Simulation summary

formula, symmetry, case, method, remark, result
hexagonal TiB2 (10-11) surface, -, 12.1-Å-thick slab, DFT-LDA, -, DOS near EF (about ±0.2 eV) 0.256 states/eV per atom
TaMoN, R3m, "(11-20) surface, 5.9 Å film", rev-vdW-DF2, -, DOS near EF (about ±0.2 eV) 0.625 states/eV per atom
HfGe2BiO8 (100) surface, "I-4m2, tetragonal", 3.4-Å-thick slab, DFT (PBEsol), -, DOS near EF (about ±0.2 eV) 0.152 states/eV per atom
MnCu4S5, "I-4, tetragonal", -, HSE06 hybrid DFT, -, DOS near EF (about ±0.2 eV) 0.276 states/eV per atom; spin polarization around the Fermi energy 96.14 %; largest single-site spin moment (m_max) 3.151 Bohr magnetons
TiV3 (001) surface, "Cmcm, orthorhombic", 8.4-Å-thick slab, vdW-DF-C09, -, DOS near EF (about ±0.2 eV) 1.559 states/eV per atom
TaNb2Al, P4/mmm, "(110) surface, 9.5 Å film", HSE06 hybrid DFT, -, DOS near EF (about ±0.2 eV) 0.644 states/eV per atom
NiFe (001) surface, "I4_1/amd, tetragonal", 12.4-Å-thick slab, HSE06 hybrid DFT, doubtful, DOS near EF (about ±0.2 eV) 0.204 states/eV per atom; spin polarization around the Fermi energy -7.90 %
Ca2MgPt2, Immm, "(100) surface, 8.6 Å film", DFT (PBEsol), doubtful, DOS near EF (about ±0.2 eV) 0.445 states/eV per atom
Fe5Rh, -, "thin (100)-oriented layer, roughly 13 Å in thickness, outermost Fe sites occupied by Os", TM, -, DOS near EF (about ±0.2 eV) 0.989 states/eV per atom; spin polarization around the Fermi energy 3.76 %; largest single-site spin moment (m_max) 2.618 Bohr magnetons
Y2ZrAs3 (110) surface, "I4/mmm, tetragonal", 5.6-Å-thick slab, r2SCAN+D3(BJ), -, DOS near EF (about ±0.2 eV) 0.270 states/eV per atom
Sc3HfCu2, P4mm, "(110) surface, 6.7 Å film", r2SCAN meta-GGA, -, DOS near EF (about ±0.2 eV) 1.125 states/eV per atom; spin polarization around the Fermi energy -4.02 %; largest single-site spin moment (m_max) 0.200 Bohr magnetons
Ti2Ge, I4/mcm, "(101) surface, 11.7 Å film", SCAN+rVV10, -, DOS near EF (about ±0.2 eV) 0.688 states/eV per atom
Pt2Au (110) surface, "I4/mmm, tetragonal", 4.0-Å-thick slab, r2SCAN meta-GGA, -, DOS near EF (about ±0.2 eV) 1.641 states/eV per atom
AuCuSn2, P-3m1, "(10-10) surface, 7.3 Å film", r2SCAN meta-GGA, -, DOS near EF (about ±0.2 eV) 0.511 states/eV per atom
ScTiGe4, Amm2, "(010) surface, 5.6 Å film", r2SCAN meta-GGA, -, DOS near EF (about ±0.2 eV) 0.692 states/eV per atom
CuAl4 (0001) surface, "R-3m, rhombohedral", 11.1-Å-thick slab, DFT-LDA, -, DOS near EF (about ±0.2 eV) 0.362 states/eV per atom
MgYPd, -, "thin (001)-oriented layer, ~13 Å thick, indexed on the ordered crystal's axes, outermost Y replaced by Lu", HSE06 hybrid DFT, -, DOS near EF (about ±0.2 eV) 0.558 states/eV per atom
Mg2Cu (010) surface, "Fddd, orthorhombic", 4.5-Å-thick slab, BEEF-vdW, -, DOS near EF (about ±0.2 eV) 0.497 states/eV per atom
LuAlSi, Cmcm, "(100) surface, 7.9 Å film", r2SCAN meta-GGA, doubtful, DOS near EF (about ±0.2 eV) 0.436 states/eV per atom
LaNiGe2 (001) surface, "Cmcm, orthorhombic", 4.2-Å-thick slab, r2SCAN meta-GGA, -, DOS near EF (about ±0.2 eV) 0.733 states/eV per atom
Ag2Al3, "R-3m, rhombohedral", -, HSE06 hybrid DFT, -, DOS near EF (about ±0.2 eV) 0.192 states/eV per atom
MgLaSn, "I4/mmm, tetragonal", -, DFT-LDA, -, DOS near EF (about ±0.2 eV) 0.545 states/eV per atom
MnAlSi (001) surface, "P4/nmm, tetragonal", 22.8-Å-thick slab, DFT-LDA, -, DOS near EF (about ±0.2 eV) 0.756 states/eV per atom; spin polarization around the Fermi energy -44.22 %; largest single-site spin moment (m_max) 1.471 Bohr magnetons
LaTiAlGe2 (100) surface, "I-4m2, tetragonal", 8.1-Å-thick slab, DFT-LDA, -, DOS near EF (about ±0.2 eV) 0.854 states/eV per atom
Hf4AlC2Te (11-20) surface, "P-6m2, hexagonal", 5.0-Å-thick slab, HSE06 hybrid DFT, -, DOS near EF (about ±0.2 eV) 0.476 states/eV per atom
BaMg2Au (001) surface, "Cmcm, orthorhombic", 4.2-Å-thick slab, r2SCAN meta-GGA, -, DOS near EF (about ±0.2 eV) 0.890 states/eV per atom
BaAu2, I41/amd, "(110) surface, 4.7 Å film", EV93, "doubtful: the k-mesh, or the interpolation on it, may be too coarse", DOS near EF (about ±0.2 eV) 0.309 states/eV per atom
HfTi2MoN4 (11-20) surface, "P-3m1, trigonal", 4.4-Å-thick slab, DFT (PBEsol), -, DOS near EF (about ±0.2 eV) 0.772 states/eV per atom
SrAu2Zn2 (100) surface, "I4/mmm, tetragonal", 4.2-Å-thick slab, DFT (PBEsol), -, DOS near EF (about ±0.2 eV) 0.407 states/eV per atom
NiSn (10-10) surface, "P6/mmm, hexagonal", 10.6-Å-thick slab, r2SCAN+rVV10, -, DOS near EF (about ±0.2 eV) 0.613 states/eV per atom
Ba2SnBi2, "Immm, orthorhombic", -, MGGAC, -, DOS near EF (about ±0.2 eV) 0.344 states/eV per atom
Ba2PtSi, "Amm2, orthorhombic", -, HSE06 hybrid DFT, -, DOS near EF (about ±0.2 eV) 0.372 states/eV per atom